Calculated properties

Calculations on a (001)-oriented film of ScZrBi intermetallic (film thickness ~8 Å, plane indexed on the ordered lattice, Li replacing the outermost Sc atoms) with HSE12s yield a work function Φ of 3.94 eV. Calculations on the (10-10) surface plane of Sc3Pt2Sn3 intermetallic (space group P-62m, No. 189) (film thickness 6.4 Å) with WC yield a work function Φ of 3.92 eV.